We ran rev-vdW-DF2//r2SCAN+rVV10 on the ligand transfer O* + SiF4 → O-SiF3* + F*, which hands F to a top Sn atom (originally bonded to 5 O) on bare (110) surface of rutile SnO2 (1.29 nm² surface cell) (remark: not checked against measurements; sensitive to the slab's thickness) and found that its activation barrier (from the adsorbed state) is 0.00 eV, its transition-state energy (relative to the separated reactants) is -0.60 eV, its reverse barrier is 0.86 eV and its overall barrier (largest rise from any state to a later one) is 0.00 eV. We ran RPBE//r2SCAN+rVV10 on the reaction WCl5 → WCl4* + Cl* (dissociative adsorption) on bare α-Al2O3(0001) (1.37 nm² supercell) (remark: r2SCAN+rVV10 missed its lab check on barriers) and found that its activation barrier (from the adsorbed state) is 1.03 eV, its transition-state energy (relative to the separated reactants) is -0.88 eV and its reverse barrier is 0.48 eV.